Computed values

At the PBEsol on rescaled r2SCAN geometries level, the Al_Mo–P_Mo defect pair in Mo in Im-3m (108-site supercell, 5.22 Å apart, on lattice sites 5.23 Å apart, sharing no host neighbours) (remark: the same calculation in r2SCAN missed its lab check on indium's pairs in Cu and Ag; may not be converged with the k-mesh) shows an E_bind (> 0 attractive, < 0 repulsive) of 0.031 eV. According to ωB97M-V//ωB97X-D3(BJ), the reactant-side complex on the gas-phase abstraction pathway from AlH(CH3)2 + F to Al(CH3)2 + HF (doublet) (remark: not checked against measurements) has an enthalpy change from the free reactants at 298 K of -344.0 kJ mol⁻¹. According to PBEsol ΔSCF on r2SCAN+rVV10 geometries, an O atom (bonded to H and C, and to Hf of the surface) of intact adsorbed MeOH on hydroxylated m-HfO2(-111) surface with terminal OH, bridging OH and H2O coverages of 2.3, 2.3 and 2.3 nm⁻² (coverage 0.76 per nm²) (remark: not checked against measurements) has an O 1s XPS chemical shift referenced to gaseous methanol (O bonded to H and C) of -0.54 eV. According to r²SCAN, an O atom (bonded to 1 Ga and 3 Zn; 2.70 Å from the defect) at interstitial H (charge -1; as a hydroxyl; nearest metals In at 2.4 Å, Zn at 2.4 Å, In at 2.5 Å, Ga at 2.6 Å and In at 3.1 Å) in amorphous oxide with a metal composition of In:Ga:Zn = 3:2:1 (remark: not checked against measurements; a learned potential made the glass; metals trap two of the electrons, and in HSE06 such forms are almost never as stable as charge +1; without the cell's charged background, about 0.2 eV higher per unit of positive charge; with the core hole its sign may differ) has an initial-state O 1s core-level shift (CLS) from the mean O binding energy in the defect-free film of -0.14 eV and an initial-state ΔBE(O 1s) vs. the same atom without the defect of 0.18 eV. According to harmonic transition-state theory on rev-vdW-DF2, the reaction SiHCl* → SiCl* + H* on Rh(100) (remark: this method missed its lab check on barriers; the saddle is mainly another motion than the bond's breaking) has a log10 of the forward rate constant in s⁻¹ at 200 °C of 9.4, a log10 of the forward rate constant in s⁻¹ at 300 °C of 9.9, a log10 of the forward rate constant in s⁻¹ at 400 °C of 10.3 and a log10(k_rev/s⁻¹) at 300 °C, per site at unit coverages of -1.3. According to HISS, an O vacancy in the near-interface region of SiO2 on polar-face Al0.25Ga0.75N (1.1 Å into the amorphous SiO2 from interface 2, the N face, (000-1), of Al0.25Ga0.75N against SiO2, total charge +1, reaction: Si-H-Si → Si-Si + H on a nearby anion) (remark: one path at one site in one model; not checked against measurements) has an energy barrier from the initial state to the transition state of 2.98 eV, a reverse energy barrier of 1.70 eV and a ΔE_rxn of 1.28 eV. At the PBE0-D3(BJ)/SMD//B3LYP-D4 level, the aqueous cleavage of the Si-O bond of Si(OH)3-OAs(OH)2 (a cluster model of arsenic-doped oxide) by OH⁻ with N(CH3)4⁺ (3 further explicit waters, etchant at 1 mol/L, its parts already together, an alternative to the lowest path found, associative path) (remark: this method missed its lab check) shows a Gibbs energy of activation at 25 °C taken as the largest increase from the reactants or any preceding minimum of 62.9 kJ mol⁻¹. According to rev-vdW-DF2, the band of the antisymmetric Si-N stretch of NH bonded to two Si (one mode per cell) at the reacting site after the step N-H* + SiHCl3 → N-SiHCl2* + HCl on β-Si3N4(0001) with NH2 and NH coverages of 6.0 and 6.0 nm⁻² (1.5 nm² cell) (remark: such values missed their lab check in r2SCAN+rVV10; the product may have lower forms) has a band position (harmonic approximation) of 972 cm^-1. According to DD-PBE0 on HSE06 geometries, a B dopant on a Si site adjacent to a Ga dopant on a Si site in 4H-SiC (4H polytype, charge -1, spin 1/2, on the hexagonal site of Si and the hexagonal site of Si, about C1 symmetry) has a total spin-up minus spin-down population of the B atoms of 0.01 electrons, a total spin-up minus spin-down population of the C atoms of 0.88 electrons, a total spin-up minus spin-down population of the Ga atoms of 0.06 electrons and a total spin-up minus spin-down population of the Si atoms of 0.05 electrons. At the r²SCAN level, an O atom (bonded to 2 In and 2 Ga; 3.32 Å from the defect) at interstitial H (charge -1; as H on metal; nearest metals In at 1.9 Å, In at 1.9 Å, In at 2.4 Å, In at 3.1 Å and In at 3.2 Å) in amorphous In-Ga-O with In:Ga = 3:1 (remark: such values missed their lab check; a learned potential made the glass; usually not the lowest form at this charge) shows a nuclear quadrupole coupling constant C_Q of ¹⁷O of -3.33 MHz and an EFG asymmetry parameter η of 0.54. At the binary-encounter-Bethe (BEB) theory on G0W0 levels//ωB97X-D3(BJ) level, gaseous SeCl(NEt2) (name: chloro(diethylamido)selenium) (remark: not checked against measurements) shows an energy of the electron-impact ionisation cross-section maximum of 69 eV. At the HSE06 level, Li on Ga's site next to Sc on Ga's site in wurtzite GaN in P63mc (net spin 2 μB at charge 0 and 1 μB at charge -1) (remark: the spin is unsure) shows a transition level ε(0/-) measured from the VBM of 0.62 eV and a transition level ε(0/-) measured down from the CBM of 2.60 eV. At the LAK ΔSCF on r2SCAN geometries level, a metal with a share of the trapped electrons at an O vacancy holding one H (charge -1; with two electrons trapped on metals) in amorphous InGaZnO4 quenched at 3 K/ps (remark: not checked against measurements; a learned potential made the glass; without the cell's charged background, about 0.2 eV higher per unit of positive charge; some sites may ionize in a larger cell; some sites include a lasting rearrangement of the glass; most sites are probably less stable than at charge +1) shows an average In 3d chemical shift for indium bonded to 3 O (6 sites, relative to the mean indium binding energy in the defect-free film) of -0.27 eV, an average In 3d chemical shift for indium bonded to 4 O (6 sites, relative to the mean indium binding energy in the defect-free film) of -0.43 eV and an average In 3d chemical shift for indium bonded to 5 O (6 sites, relative to the mean indium binding energy in the defect-free film) of -0.42 eV. According to r2SCAN+rVV10, the reaction Ge-H* + Ti(OiPr)4 → Ge-Ti(OiPr)3* + iPrOH (ligand exchange on a hydrogen-ended surface) on 2×1-reconstructed Ge(100) with each dimer atom terminated by one H (1.28 nm² cell) has a change in zero-point energy on adsorption, before reaction of 0.00 eV and a ZPE contribution to the overall reaction energy, with reactants and products both at infinite separation of 0.10 eV. At the RPBE//rev-vdW-DF2 level, H2O adsorbed on the Al/Ru-terminated RuAl(110) surface (remark: the same calculation in rev-vdW-DF2 missed its lab check on binding energies) shows an adsorption free energy in the harmonic approximation at 200 °C and 10 Pa of 0.88 eV, an adsorption free energy in the harmonic approximation at 300 °C and 10 Pa of 1.08 eV and an adsorption free energy in the harmonic approximation at 400 °C and 10 Pa of 1.28 eV. At the GGA-PBEsol level, migration of the S_O–V_O pair in ZrSiO4 in I4_1/amd (path: the lowest for long-range travel, charge +2) (remark: not checked against measurements) shows a minimum eigenvalue of ΔP_ij = P_ij(saddle) − ⟨P_ij(ground state)⟩, averaged over orientations, P being the elastic dipole tensor (positive for expansion) of -8.5 eV, a second-largest eigenvalue of the migration dipole tensor P_sad − ⟨P_gs⟩, ground state averaged over its orientations, positive sign for dilation of 11.6 eV and a largest principal value of the saddle-point elastic dipole tensor relative to the orientationally averaged ground-state dipole tensor (positive for lattice expansion) of 17.4 eV.